Calculated properties

Compound & Space group & System & Method & Remark & Result \\
\hline
Ni$_{8}$Ir & I4/mmm & - & r²SCAN & - & ρ$_{calc}$ 11.06 g/cm³; E$_{hull}$ (compound itself excluded from the hull) 10 meV atom⁻¹; energy of cohesion 4.92 eV per atom; total density of states (TDOS) at E$_{F}$ 1.01 per eV per atom \\
ZnBeO$_{2}$ & I$\bar{4}$2d & - & a search for surface states (r²SCAN) & may differ on a face or cut of like energy & calculated extent of unoccupied surface states into the band gap 0.00 eV; calculated energy by which filled surface states extend into the bandgap 0.09 eV; calculated portion of the bandgap spanned by surface states 0.09 eV \\
Sn3SbTe2 & Pnma & - & r²SCAN+rVV10 & - & magnetic moment 0.00 μB/atom \\
Rb2CuTaTe4 & Fddd & - & r²SCAN+rVV10 & - & B$_{0}$ 19 GPa \\
trigonal V$_{6}$C$_{5}$ & - & Nb at infinite dilution & r²SCAN & - & solution energy of Nb -0.86 eV; E$_{sol}$(Nb) at the solubility limit 0.42 eV; ΔV$_{rel}$(Nb) 4.5 Å^3 \\
Na$_{4}$CrO$_{4}$ & P$\bar{1}$ & - & r²SCAN & the magnetic order is undecided & largest local moment 1.48 Bohr magnetons; μ$_{0M}$ 0.00 T; energy gain of the FM state over the most stable alternative spin configuration 0.0 meV per magnetic atom \\
MgCdZnMnTi4O12 & P1 & - & r²SCAN+U & - & average volume per atom 10.8 A^3/atom \\
HfZrZn2 & Fm-3m & (100) surface & r²SCAN & - & surface energy per unit area 2.09 J/m² \\